Relaxed structures from a DFT study of Zr substituting for Cu at the (211) twin boundary in θ-CuAl2

They can include metastable forms and reference structures, such as a clean host or a free molecule. Learned potentials proposed many of the starting structures, and made any amorphous part.

A periodic cell (96 Al, 47 Cu and 1 Zr atoms), relaxed in r2SCAN with the first 24 atoms held:
144
Lattice="6.8402 -4.8015 0 1.689 9.603 0 0 0 28.1067" pbc="T T T"
Cu 1.464 2.077 0.713
Cu 2.308 6.878 0.713
Al 4.456 -0.753 1.02
Al 5.3 4.048 1.02
Al 5.98 -3.622 1.318
Al 6.825 1.18 1.318
Al 1.536 -0.371 1.495
Al 2.381 4.43 1.495
Al 3.8 1.877 1.702
Al 4.644 6.678 1.702
Cu 6.787 -1.255 1.821
Cu 7.631 3.546 1.821
Cu 1.587 2.341 26.371
Cu 2.431 7.142 26.371
Al 5.429 0.671 26.752
Al 6.273 5.473 26.752
Al 0.71 0.084 27.033
Al 1.554 4.885 27.033
Al 2.979 -1.721 27.088
Al 3.823 3.08 27.088
Al 6.177 -1.979 27.387
Al 7.022 2.823 27.387
Cu 3.087 0.707 27.653
Cu 3.932 5.509 27.653
Cu 5.328 0.285 3.045
Cu 6.174 5.095 3.047
Al 1.451 2.037 3.243
Al 2.303 6.849 3.257
Al 5.312 -2.2 3.701
Al 3.01 -0.596 3.659
Al 6.146 2.608 3.684
Al 3.857 4.212 3.66
Al 7.648 -0.105 3.977
Al 8.485 4.694 3.998
Cu 3.8 1.731 4.211
Cu 4.653 6.542 4.228
Cu 2.293 3.176 5.36
Cu 3.156 8.003 5.387
Al 5.296 0.183 5.567
Al 6.158 5.016 5.592
Al 6.808 -2.472 5.912
Al 7.665 2.344 5.872
Al 2.315 0.724 6.042
Al 3.156 5.524 6.022
Al 3.814 -1.93 6.345
Al 4.649 2.897 6.276
Cu 7.657 -0.149 6.5
Cu 8.497 4.659 6.547
Cu 6.144 1.346 7.593
Cu 5.322 -3.472 7.722
Al 2.268 3.087 7.916
Al 3.172 7.934 7.942
Al 4.66 5.273 8.228
Al 6.159 -1.138 8.305
Al 3.797 0.474 8.264
Al 6.983 3.643 8.299
Al 1.708 5.777 8.601
Al 0.805 0.939 8.714
Cu 4.599 2.819 8.793
Cu 3.839 -1.985 8.89
Al 6.179 1.251 9.969
Cu 2.338 -0.545 10.125
Cu 3.118 4.261 10.062
Al 5.312 -3.555 10.263
Al 0.842 3.25 10.48
Al 1.588 8.074 10.528
Al 4.011 6.62 10.555
Al 3.371 1.729 10.798
Al 5.518 3.901 10.905
Al 4.716 -0.807 11.039
Cu 1.456 5.66 11.23
Cu 0.794 0.784 11.308
Cu 6.14 -2.419 12.331
Al 3.48 4.993 12.465
Al 2.256 -0.872 12.702
Zr 5.915 1.609 12.658
Al 7.544 4.432 12.782
Al 5.623 6.534 13.067
Al 0.834 4.118 13.191
Al 3.329 2.61 13.36
Al 1.954 6.821 13.401
Cu 4.676 -0.756 13.58
Al 1.035 1.324 13.716
Cu 5.333 4.153 13.716
Cu 6.224 -2.09 14.903
Cu 7.056 2.843 14.882
Al 3.305 0.667 15.077
Al 4.004 5.681 15.131
Al 6.223 0.417 15.387
Al 2.6 8.438 15.398
Al 1.694 3.502 15.627
Al 7.032 5.209 15.562
Al 3.911 -1.894 15.819
Al 4.728 2.918 15.801
Cu 1.727 6.067 15.962
Cu 0.873 1.224 16.148
Cu 2.418 -0.288 17.183
Cu 3.235 4.536 17.188
Al 6.244 -2.018 17.448
Al 7.095 2.782 17.394
Al 4.778 0.582 17.673
Al 5.559 5.4 17.774
Al 3.244 7.014 17.815
Al 2.413 2.179 17.913
Al 0.902 4.915 18.119
Al 0.055 0.068 18.183
Cu 4.742 3.054 18.335
Cu 3.908 -1.73 18.363
Cu 5.392 -3.197 19.547
Cu 6.247 1.603 19.501
Al 2.412 -0.209 19.739
Al 3.244 4.591 19.722
Al 1.743 7.264 20.04
Al 0.889 2.461 20.069
Al 5.404 -0.718 20.152
Al 6.242 4.068 20.152
Al 3.902 1.916 20.459
Al 4.731 6.712 20.452
Cu 0.06 0.13 20.691
Cu 0.906 4.941 20.675
Cu 2.405 3.462 21.836
Cu 3.248 8.253 21.835
Al 5.408 -3.116 22.07
Al 6.251 1.684 22.052
Al 3.902 -0.487 22.392
Al 1.582 1.131 22.45
Al 4.748 4.312 22.383
Al 2.417 5.934 22.453
Al 6.896 -0.986 22.787
Al 7.737 3.803 22.789
Cu 3.913 1.985 22.995
Cu 4.753 6.783 22.993
Cu 5.399 0.542 24.19
Cu 6.24 5.342 24.188
Al 3.257 8.308 24.348
Al 2.417 3.51 24.35
Al 6.888 -3.384 24.622
Al 7.729 1.418 24.628
Al 4.528 -1.788 24.837
Al 5.373 3.014 24.837
Al 3.071 0.81 25.101
Al 3.913 5.609 25.103
Cu 6.905 -0.905 25.323
Cu 7.751 3.9 25.324

A periodic cell (96 Al, 47 Cu and 1 Zr atoms), relaxed in r2SCAN with the first 24 atoms held:
144
Lattice="6.8402 -4.8015 0 1.689 9.603 0 0 0 28.1067" pbc="T T T"
Cu 1.464 2.077 0.713
Cu 2.308 6.878 0.713
Al 4.456 -0.753 1.02
Al 5.3 4.048 1.02
Al 5.98 -3.622 1.318
Al 6.825 1.18 1.318
Al 1.536 -0.371 1.495
Al 2.381 4.43 1.495
Al 3.8 1.877 1.702
Al 4.644 6.678 1.702
Cu 6.787 -1.255 1.821
Cu 7.631 3.546 1.821
Cu 1.587 2.341 26.371
Cu 2.431 7.142 26.371
Al 5.429 0.671 26.752
Al 6.273 5.473 26.752
Al 0.71 0.084 27.033
Al 1.554 4.885 27.033
Al 2.979 -1.721 27.088
Al 3.823 3.08 27.088
Al 6.177 -1.979 27.387
Al 7.022 2.823 27.387
Cu 3.087 0.707 27.653
Cu 3.932 5.509 27.653
Cu 5.333 0.268 3.048
Cu 6.178 5.074 3.05
Al 1.451 2.014 3.243
Al 2.298 6.821 3.255
Al 5.308 -2.22 3.693
Al 3.004 -0.631 3.657
Al 6.155 2.586 3.687
Al 3.859 4.18 3.66
Al 7.653 -0.138 3.985
Al 8.488 4.67 4.007
Cu 3.809 1.696 4.221
Cu 4.653 6.508 4.23
Cu 2.304 3.136 5.365
Cu 3.142 7.942 5.397
Al 5.31 0.129 5.567
Al 6.15 4.969 5.589
Al 6.812 -2.532 5.888
Al 7.668 2.263 5.863
Al 2.299 0.669 6.009
Al 3.162 5.474 6.029
Al 4.685 2.832 6.28
Al 3.801 -1.99 6.352
Cu 0.837 4.592 6.524
Cu 8.493 4.606 6.557
Cu 5.307 -3.535 7.713
Cu 6.187 1.254 7.65
Al 2.331 3.045 7.907
Al 3.137 7.833 7.961
Al 6.055 -1.2 8.196
Al 3.794 0.341 8.16
Al 7.043 3.544 8.275
Al 4.628 5.214 8.256
Al 0.845 0.915 8.674
Al 1.709 5.664 8.695
Cu 4.656 2.7 8.754
Cu 3.776 -2.088 8.94
Cu 2.259 -0.665 10.13
Al 5.423 -3.408 10.242
Al 6.202 1.153 10.172
Cu 3.249 4.128 10.159
Al 0.734 3.369 10.262
Al 3.165 1.629 10.418
Al 5.759 3.865 10.609
Al 1.72 8.035 10.551
Al 4.114 6.445 10.879
Al 4.605 -0.823 11.058
Cu 0.851 0.932 11.328
Cu 1.712 5.508 11.332
Cu 6.959 2.388 12.243
Cu 6.244 -2.187 12.34
Al 2.117 3.051 12.427
Al 2.283 -0.686 12.714
Al 4.709 1.582 12.694
Al 7.358 4.72 12.68
Zr 4.466 4.353 13.052
Al 6.992 0.076 13.166
Al 5.655 6.8 13.288
Al 2.406 6.724 13.363
Cu 4.607 -0.548 13.689
Al 0.826 1.211 13.805
Cu 6.957 2.918 14.646
Cu 6.264 -1.855 14.886
Al 3.235 1 15.105
Al 1.985 3.67 15.146
Al 4.096 5.899 15.333
Al 6.984 5.318 15.444
Al 2.534 8.529 15.379
Al 6.101 0.558 15.656
Al 4.741 3.2 15.794
Al 3.93 -1.603 15.884
Cu 1.641 6.176 15.859
Cu 0.888 1.454 16.136
Cu 2.341 -0.14 17.188
Cu 3.142 4.686 17.206
Al 7.047 2.91 17.3
Al 6.218 -1.869 17.451
Al 5.555 5.526 17.732
Al 4.636 0.733 17.822
Al 2.385 2.39 17.839
Al 3.186 7.148 17.793
Al 6.851 -4.611 18.124
Al 7.704 0.275 18.113
Cu 4.724 3.211 18.318
Cu 3.857 -1.611 18.377
Cu 5.372 -3.088 19.515
Cu 6.221 1.743 19.514
Al 2.373 -0.087 19.73
Al 3.209 4.721 19.724
Al 1.713 7.356 20.034
Al 0.872 2.56 20.053
Al 6.214 4.191 20.139
Al 5.38 -0.61 20.153
Al 3.878 2.038 20.439
Al 4.721 6.817 20.461
Cu 6.878 -4.579 20.655
Cu 7.708 0.236 20.673
Cu 2.386 3.549 21.825
Cu 3.231 8.343 21.826
Al 5.387 -3.052 22.06
Al 6.231 1.759 22.062
Al 3.887 -0.426 22.387
Al 1.555 1.215 22.438
Al 4.731 4.382 22.382
Al 2.408 6.018 22.431
Al 6.882 -0.929 22.78
Al 7.731 3.876 22.779
Cu 3.894 2.043 22.985
Cu 4.743 6.847 22.995
Cu 5.39 0.586 24.186
Cu 6.237 5.383 24.187
Al 2.398 3.546 24.35
Al 3.245 8.348 24.353
Al 6.882 -3.363 24.624
Al 7.725 1.44 24.623
Al 4.528 -1.75 24.829
Al 5.368 3.053 24.826
Al 3.068 0.837 25.094
Al 3.915 5.637 25.094
Cu 6.899 -0.884 25.324
Cu 7.744 3.916 25.323

A periodic cell (96 Al, 47 Cu and 1 Zr atoms), relaxed in r2SCAN with the first 24 atoms held:
144
Lattice="6.8402 -4.8015 0 1.689 9.603 0 0 0 28.1067" pbc="T T T"
Cu 1.464 2.077 0.713
Cu 2.308 6.878 0.713
Al 4.456 -0.753 1.02
Al 5.3 4.048 1.02
Al 5.98 -3.622 1.318
Al 6.825 1.18 1.318
Al 1.536 -0.371 1.495
Al 2.381 4.43 1.495
Al 3.8 1.877 1.702
Al 4.644 6.678 1.702
Cu 6.787 -1.255 1.821
Cu 7.631 3.546 1.821
Cu 1.587 2.341 26.371
Cu 2.431 7.142 26.371
Al 5.429 0.671 26.752
Al 6.273 5.473 26.752
Al 0.71 0.084 27.033
Al 1.554 4.885 27.033
Al 2.979 -1.721 27.088
Al 3.823 3.08 27.088
Al 6.177 -1.979 27.387
Al 7.022 2.823 27.387
Cu 3.087 0.707 27.653
Cu 3.932 5.509 27.653
Cu 5.322 0.295 3.043
Cu 6.163 5.102 3.045
Al 1.451 2.054 3.25
Al 2.297 6.859 3.254
Al 5.298 -2.186 3.695
Al 3.004 -0.571 3.662
Al 6.141 2.618 3.683
Al 3.849 4.235 3.662
Al 7.629 -0.082 3.98
Al 8.471 4.722 3.987
Cu 3.797 1.761 4.212
Cu 4.639 6.563 4.232
Cu 2.281 3.226 5.362
Cu 3.127 8.028 5.387
Al 5.284 0.237 5.588
Al 6.137 5.036 5.59
Al 6.794 -2.417 5.904
Al 7.626 2.39 5.887
Al 2.296 0.763 6.017
Al 3.128 5.559 6.028
Al 3.796 -1.877 6.319
Al 4.627 2.916 6.301
Cu 7.626 -0.089 6.51
Cu 8.475 4.721 6.522
Cu 5.29 -3.413 7.71
Cu 6.133 1.396 7.677
Al 2.256 3.185 7.912
Al 3.139 7.989 7.919
Al 3.791 0.556 8.23
Al 4.619 5.33 8.232
Al 6.131 -1.079 8.319
Al 6.93 3.714 8.27
Al 0.798 1.051 8.647
Al 1.624 5.856 8.649
Cu 4.588 2.883 8.83
Cu 3.79 -1.926 8.853
Cu 2.338 -0.443 10.043
Cu 3.056 4.332 10.058
Al 5.289 -3.449 10.236
Al 6.086 1.32 10.152
Al 1.705 8.292 10.384
Al 0.761 3.462 10.54
Al 3.989 6.643 10.59
Al 3.158 1.879 10.69
Al 5.337 4.132 10.934
Al 4.681 -0.767 10.981
Cu 0.791 0.99 11.206
Cu 1.585 5.792 11.292
Cu 6.898 2.68 11.97
Cu 6.062 -2.334 12.31
Al 2.506 -0.285 12.563
Al 3.054 4.188 12.663
Al 4.718 1.696 12.94
Al 7.802 4.819 12.935
Al 5.486 6.519 12.943
Al 6.998 -0.176 13.007
Al 2.807 7.105 12.964
Al 1.477 2.034 13.373
Cu 4.638 -0.755 13.634
Cu 5.403 4.081 13.568
Zr 7.287 2.291 14.444
Cu 6.184 -2.299 14.778
Al 3.247 0.72 15.111
Al 3.981 5.543 15.055
Al 1.713 3.603 15.462
Al 2.711 8.28 15.462
Al 7.059 4.958 15.572
Al 6.087 0.094 15.672
Al 3.899 -1.974 15.802
Al 4.814 2.854 15.789
Cu 0.947 1.179 15.941
Cu 1.814 5.94 16.265
Cu 2.412 -0.349 17.19
Cu 3.33 4.405 17.187
Al 6.258 -2.173 17.353
Al 7.096 2.678 17.367
Al 4.704 0.513 17.849
Al 2.435 2.121 17.809
Al 5.628 5.306 17.772
Al 3.335 6.914 17.929
Al 0.094 0.003 18.136
Al 0.914 4.726 18.204
Cu 3.946 -1.822 18.355
Cu 4.776 2.978 18.375
Cu 5.45 -3.263 19.525
Cu 6.28 1.533 19.524
Al 2.447 -0.258 19.722
Al 3.295 4.516 19.751
Al 0.948 2.406 20.03
Al 1.762 7.205 20.055
Al 5.428 -0.802 20.185
Al 6.289 4.003 20.159
Al 3.93 1.853 20.483
Al 4.769 6.658 20.455
Cu 0.103 0.085 20.677
Cu 0.94 4.88 20.694
Cu 2.426 3.404 21.847
Cu 3.274 8.219 21.833
Al 5.44 -3.159 22.06
Al 6.277 1.639 22.064
Al 3.928 -0.517 22.391
Al 4.767 4.278 22.381
Al 1.599 1.087 22.462
Al 2.439 5.892 22.463
Al 6.912 -1.025 22.795
Al 7.76 3.776 22.786
Cu 3.933 1.952 23.007
Cu 4.775 6.757 22.984
Cu 5.41 0.517 24.198
Cu 6.248 5.319 24.184
Al 3.275 8.29 24.349
Al 2.432 3.494 24.353
Al 6.893 -3.399 24.624
Al 7.741 1.404 24.627
Al 4.538 -1.809 24.84
Al 5.382 2.993 24.846
Al 3.077 0.792 25.109
Al 3.919 5.602 25.102
Cu 6.916 -0.917 25.321
Cu 7.757 3.887 25.32

A periodic cell (96 Al, 47 Cu and 1 Zr atoms), relaxed in r2SCAN with the first 24 atoms held:
144
Lattice="6.8402 -4.8015 0 1.689 9.603 0 0 0 28.1067" pbc="T T T"
Cu 1.464 2.077 0.713
Cu 2.308 6.878 0.713
Al 4.456 -0.753 1.02
Al 5.3 4.048 1.02
Al 5.98 -3.622 1.318
Al 6.825 1.18 1.318
Al 1.536 -0.371 1.495
Al 2.381 4.43 1.495
Al 3.8 1.877 1.702
Al 4.644 6.678 1.702
Cu 6.787 -1.255 1.821
Cu 7.631 3.546 1.821
Cu 1.587 2.341 26.371
Cu 2.431 7.142 26.371
Al 5.429 0.671 26.752
Al 6.273 5.473 26.752
Al 0.71 0.084 27.033
Al 1.554 4.885 27.033
Al 2.979 -1.721 27.088
Al 3.823 3.08 27.088
Al 6.177 -1.979 27.387
Al 7.022 2.823 27.387
Cu 3.087 0.707 27.653
Cu 3.932 5.509 27.653
Cu 5.323 0.292 3.051
Cu 6.168 5.095 3.053
Al 1.452 2.052 3.257
Al 2.297 6.853 3.258
Al 5.308 -2.194 3.701
Al 3.005 -0.576 3.668
Al 6.152 2.609 3.704
Al 3.849 4.228 3.668
Al 7.629 -0.09 3.999
Al 8.476 4.716 3.996
Cu 3.8 1.753 4.231
Cu 4.645 6.558 4.229
Cu 2.288 3.215 5.385
Cu 3.134 8.02 5.383
Al 5.29 0.217 5.6
Al 6.142 5.03 5.602
Al 6.79 -2.433 5.924
Al 7.638 2.371 5.922
Al 2.299 0.749 6.045
Al 3.139 5.554 6.035
Al 3.799 -1.899 6.339
Al 4.652 2.905 6.321
Cu 7.629 -0.109 6.546
Cu 8.479 4.7 6.539
Cu 5.293 -3.434 7.727
Cu 6.138 1.361 7.725
Al 2.287 3.15 7.926
Al 3.15 7.985 7.936
Al 4.637 5.328 8.242
Al 6.127 -1.116 8.349
Al 3.79 0.505 8.262
Al 6.976 3.704 8.336
Al 1.666 5.853 8.619
Al 0.798 1.014 8.669
Cu 3.793 -1.949 8.898
Cu 4.639 2.852 8.856
Cu 3.144 4.314 10.019
Cu 2.298 -0.495 10.103
Al 5.302 -3.463 10.284
Al 6.119 1.331 10.257
Al 0.812 3.44 10.535
Al 3.139 1.842 10.635
Al 1.65 8.271 10.553
Al 3.999 6.628 10.674
Al 4.623 -0.783 11.022
Al 5.494 4.04 10.974
Cu 1.614 5.792 11.124
Cu 0.8 0.961 11.233
Cu 6.962 2.514 12.333
Cu 6.166 -2.314 12.378
Al 3.201 4.378 12.536
Al 2.264 -0.486 12.811
Al 4.704 1.763 12.84
Al 7.023 -0.004 12.905
Al 5.514 6.588 12.921
Al 7.814 4.768 12.985
Al 1.791 2.275 13.074
Al 2.398 6.877 13.147
Cu 4.622 -0.639 13.511
Cu 5.43 4.099 13.555
Cu 6.157 -1.854 14.789
Cu 7.311 2.92 14.81
Al 3.992 5.525 15.009
Al 3.53 0.856 15.114
Zr 0.834 0.961 15.334
Al 1.694 3.612 15.376
Al 6.68 5.251 15.444
Al 2.922 7.935 15.429
Al 6.219 0.534 15.489
Al 3.921 -1.866 15.781
Al 4.911 3.035 15.8
Cu 1.702 5.966 16.011
Cu 2.45 -0.339 17.128
Cu 3.231 4.469 17.144
Al 6.307 -2.14 17.314
Al 7.157 2.761 17.409
Al 2.334 2.129 17.656
Al 4.77 0.527 17.768
Al 5.529 5.341 17.821
Al 3.266 6.913 17.938
Al 0.126 0.094 18.075
Al 0.883 4.819 18.13
Cu 3.952 -1.784 18.325
Cu 4.722 2.989 18.317
Cu 5.426 -3.236 19.503
Cu 6.259 1.574 19.505
Al 2.439 -0.253 19.695
Al 3.266 4.558 19.692
Al 0.947 2.426 19.988
Al 6.266 4.034 20.128
Al 1.733 7.25 20.051
Al 5.431 -0.776 20.152
Al 3.907 1.872 20.436
Al 4.772 6.679 20.454
Cu 0.092 0.114 20.645
Cu 0.919 4.905 20.66
Cu 2.425 3.436 21.802
Cu 3.267 8.237 21.817
Al 5.432 -3.147 22.044
Al 6.265 1.66 22.051
Al 3.917 -0.5 22.37
Al 1.587 1.117 22.422
Al 4.77 4.294 22.364
Al 2.426 5.913 22.441
Al 6.907 -1.008 22.776
Al 7.755 3.79 22.772
Cu 3.92 1.97 22.983
Cu 4.768 6.769 22.981
Cu 5.402 0.529 24.182
Cu 6.251 5.33 24.175
Al 2.421 3.495 24.334
Al 3.265 8.301 24.338
Al 6.901 -3.394 24.61
Al 7.737 1.409 24.618
Al 4.532 -1.798 24.827
Al 5.378 3.002 24.826
Al 3.073 0.804 25.099
Al 3.916 5.604 25.096
Cu 6.91 -0.913 25.317
Cu 7.754 3.892 25.32

A periodic cell (96 Al, 47 Cu and 1 Zr atoms), relaxed in r2SCAN with the first 24 atoms held:
144
Lattice="6.8402 -4.8015 0 1.689 9.603 0 0 0 28.1067" pbc="T T T"
Cu 1.464 2.077 0.713
Cu 2.308 6.878 0.713
Al 4.456 -0.753 1.02
Al 5.3 4.048 1.02
Al 5.98 -3.622 1.318
Al 6.825 1.18 1.318
Al 1.536 -0.371 1.495
Al 2.381 4.43 1.495
Al 3.8 1.877 1.702
Al 4.644 6.678 1.702
Cu 6.787 -1.255 1.821
Cu 7.631 3.546 1.821
Cu 1.587 2.341 26.371
Cu 2.431 7.142 26.371
Al 5.429 0.671 26.752
Al 6.273 5.473 26.752
Al 0.71 0.084 27.033
Al 1.554 4.885 27.033
Al 2.979 -1.721 27.088
Al 3.823 3.08 27.088
Al 6.177 -1.979 27.387
Al 7.022 2.823 27.387
Cu 3.087 0.707 27.653
Cu 3.932 5.509 27.653
Cu 6.157 5.079 3.044
Cu 5.311 0.273 3.052
Al 1.429 2.021 3.244
Al 2.28 6.821 3.24
Al 5.293 -2.213 3.692
Al 2.987 -0.618 3.664
Al 6.125 2.59 3.674
Al 3.836 4.191 3.663
Al 7.61 -0.113 3.994
Al 8.458 4.68 3.98
Cu 3.779 1.718 4.22
Cu 4.626 6.515 4.222
Cu 2.248 3.165 5.35
Cu 3.092 7.943 5.363
Al 5.252 0.176 5.587
Al 6.079 4.964 5.578
Al 6.758 -2.499 5.921
Al 7.588 2.297 5.896
Al 2.255 0.68 6.005
Al 3.115 5.491 6.039
Al 3.754 -1.942 6.317
Al 4.595 2.856 6.345
Cu 7.578 -0.15 6.532
Cu 8.402 4.601 6.48
Cu 5.192 -3.504 7.687
Cu 6.072 1.335 7.69
Al 2.231 3.185 7.807
Al 3.083 7.847 7.913
Al 3.743 0.414 8.206
Al 6.009 -1.152 8.272
Al 6.888 3.622 8.324
Al 4.563 5.227 8.313
Al 0.562 0.78 8.547
Al 1.601 5.78 8.692
Cu 3.694 -2.026 8.864
Cu 4.508 2.738 8.957
Al 2.236 1.86 10.002
Cu 2.193 -0.525 10.091
Al 6.163 1.313 10.198
Cu 3.031 4.206 10.161
Al 5.287 -3.498 10.252
Al 7.366 -1.155 10.583
Al 1.603 8.208 10.559
Al 3.937 6.597 10.722
Al 4.588 -0.909 10.938
Al 5.428 4.073 11.017
Cu 1.593 5.77 11.294
Zr 3.953 1.673 11.935
Cu 6.071 -2.367 12.309
Cu 6.865 2.508 12.335
Al 2.188 -0.622 12.597
Al 3.064 4.302 12.757
Al 7.822 4.804 12.863
Al 5.508 6.554 12.973
Al 7.063 -0.172 13.067
Al 1.396 1.978 13.221
Al 2.304 6.88 13.368
Cu 4.589 -0.664 13.544
Cu 5.423 4.126 13.629
Al 5.454 1.665 14.082
Cu 6.31 -1.961 14.781
Cu 7.269 3.011 14.87
Al 3.2 0.896 14.959
Al 4.142 5.695 15.117
Al 1.919 3.703 15.341
Al 2.702 8.578 15.387
Al 7.116 5.356 15.573
Al 3.98 -1.749 15.752
Al 6.516 0.292 15.885
Cu 1.008 1.41 15.944
Al 4.875 3.213 15.995
Cu 1.884 6.227 15.987
Cu 2.51 -0.134 17.125
Cu 3.305 4.671 17.221
Al 6.345 -1.966 17.393
Al 7.227 2.893 17.449
Al 4.771 0.716 17.808
Al 2.476 2.338 17.809
Al 5.644 5.493 17.776
Al 3.342 7.159 17.816
Al 0.185 0.222 18.105
Al 1.035 4.989 18.19
Cu 3.986 -1.638 18.315
Cu 4.829 3.166 18.405
Cu 5.484 -3.1 19.508
Cu 6.334 1.697 19.549
Al 2.475 -0.126 19.706
Al 3.344 4.688 19.77
Al 0.981 2.537 20.038
Al 1.828 7.343 20.042
Al 5.468 -0.642 20.156
Al 6.323 4.174 20.174
Al 4.818 6.821 20.441
Al 3.958 1.987 20.463
Cu 0.137 0.214 20.655
Cu 0.973 5.01 20.69
Cu 2.457 3.522 21.843
Cu 3.306 8.332 21.835
Al 5.463 -3.067 22.058
Al 6.305 1.736 22.085
Al 3.961 -0.438 22.372
Al 1.624 1.196 22.446
Al 4.796 4.363 22.387
Al 2.474 6.002 22.455
Al 6.942 -0.942 22.786
Al 7.795 3.869 22.779
Cu 3.954 2.027 22.994
Cu 4.803 6.838 22.987
Cu 5.427 0.57 24.192
Cu 6.271 5.376 24.186
Al 2.441 3.532 24.362
Al 3.284 8.334 24.359
Al 6.908 -3.368 24.614
Al 7.754 1.434 24.621
Al 4.548 -1.754 24.84
Al 5.399 3.045 24.839
Al 3.095 0.833 25.099
Al 3.937 5.638 25.092
Cu 6.921 -0.892 25.327
Cu 7.765 3.913 25.323

A periodic cell (96 Al and 48 Cu atoms), relaxed in r2SCAN with the first 24 atoms held:
144
Lattice="6.8402 -4.8015 0 1.689 9.603 0 0 0 28.1067" pbc="T T T"
Cu 1.464 2.077 0.713
Cu 2.308 6.878 0.713
Al 4.456 -0.753 1.02
Al 5.3 4.048 1.02
Al 5.98 -3.622 1.318
Al 6.825 1.18 1.318
Al 1.536 -0.371 1.495
Al 2.381 4.43 1.495
Al 3.8 1.877 1.702
Al 4.644 6.678 1.702
Cu 6.787 -1.255 1.821
Cu 7.631 3.546 1.821
Cu 1.587 2.341 26.371
Cu 2.431 7.142 26.371
Al 5.429 0.671 26.752
Al 6.273 5.473 26.752
Al 0.71 0.084 27.033
Al 1.554 4.885 27.033
Al 2.979 -1.721 27.088
Al 3.823 3.08 27.088
Al 6.177 -1.979 27.387
Al 7.022 2.823 27.387
Cu 3.087 0.707 27.653
Cu 3.932 5.509 27.653
Cu 5.328 0.293 3.055
Cu 6.175 5.097 3.055
Al 1.456 2.055 3.263
Al 2.303 6.857 3.265
Al 5.315 -2.19 3.708
Al 3.007 -0.574 3.676
Al 6.154 2.611 3.699
Al 3.855 4.234 3.669
Al 7.64 -0.09 4.002
Al 8.485 4.715 4.009
Cu 3.807 1.757 4.231
Cu 4.657 6.563 4.236
Cu 2.305 3.22 5.395
Cu 3.14 8.017 5.397
Al 5.305 0.218 5.602
Al 6.157 5.043 5.611
Al 6.802 -2.428 5.93
Al 7.656 2.375 5.91
Al 2.307 0.754 6.047
Al 3.165 5.557 6.053
Al 4.671 2.916 6.321
Al 3.8 -1.893 6.358
Cu 7.658 -0.105 6.558
Cu 8.504 4.703 6.569
Cu 5.306 -3.419 7.736
Cu 6.164 1.381 7.691
Al 2.304 3.159 7.926
Al 3.143 7.97 7.98
Al 3.811 0.481 8.216
Al 6.091 -1.088 8.315
Al 6.983 3.701 8.32
Al 4.655 5.326 8.275
Al 1.658 5.819 8.703
Al 0.776 1 8.755
Cu 3.757 -1.932 8.911
Cu 4.674 2.852 8.865
Cu 3.154 4.293 10.095
Al 5.264 -3.478 10.247
Cu 2.23 -0.461 10.225
Al 6.176 1.315 10.24
Al 2.973 1.889 10.341
Al 0.693 3.428 10.515
Al 1.66 8.189 10.504
Al 4.009 6.592 10.717
Al 4.614 -0.776 11.01
Al 5.476 3.988 11.033
Cu 1.648 5.652 11.282
Cu 6.055 -2.379 12.254
Cu 7.055 2.488 12.28
Cu 3.181 0.857 12.403
Al 3.082 3.666 12.648
Al 1.938 -1.082 12.723
Al 7.719 4.783 12.78
Al 7.087 -0.296 13.023
Al 5.519 6.495 13.037
Al 1.2 1.712 13.375
Al 5.117 1.706 13.375
Al 2.242 6.428 13.505
Cu 4.592 -0.752 13.596
Cu 5.431 4.112 13.607
Cu 6.183 -2.113 14.79
Cu 7.032 2.679 14.795
Al 3.183 0.766 15.028
Al 4.111 5.521 15.164
Al 1.769 3.546 15.3
Al 2.517 8.373 15.338
Al 6.99 5.13 15.523
Al 6.186 0.302 15.588
Al 3.867 -1.874 15.767
Al 4.701 2.899 15.817
Cu 0.865 1.218 15.925
Cu 1.729 6 15.939
Cu 2.35 -0.314 17.104
Cu 3.177 4.461 17.159
Al 6.208 -2.085 17.342
Al 7.064 2.714 17.347
Al 4.674 0.545 17.746
Al 5.528 5.347 17.733
Al 2.343 2.158 17.788
Al 3.211 6.97 17.768
Al 0.031 0.055 18.077
Al 0.873 4.846 18.098
Cu 3.863 -1.78 18.306
Cu 4.713 3.013 18.323
Cu 5.377 -3.234 19.479
Cu 6.229 1.569 19.49
Al 2.373 -0.239 19.668
Al 3.224 4.566 19.693
Al 0.874 2.425 20.016
Al 1.736 7.22 19.999
Al 5.373 -0.767 20.118
Al 6.214 4.037 20.126
Al 3.871 1.874 20.43
Al 4.718 6.685 20.422
Cu 0.037 0.093 20.628
Cu 0.882 4.902 20.647
Cu 2.387 3.429 21.802
Cu 3.234 8.234 21.797
Al 5.395 -3.146 22.025
Al 6.24 1.657 22.035
Al 3.894 -0.506 22.359
Al 1.558 1.103 22.417
Al 4.733 4.296 22.369
Al 2.408 5.907 22.419
Al 6.882 -1.017 22.771
Al 7.729 3.789 22.769
Cu 3.897 1.963 22.972
Cu 4.745 6.769 22.97
Cu 5.392 0.527 24.174
Cu 6.237 5.331 24.173
Al 2.408 3.499 24.328
Al 3.25 8.3 24.325
Al 6.887 -3.395 24.612
Al 7.732 1.407 24.611
Al 4.52 -1.799 24.82
Al 5.365 3.003 24.818
Al 3.063 0.796 25.094
Al 3.909 5.598 25.094
Cu 6.902 -0.913 25.315
Cu 7.746 3.889 25.315
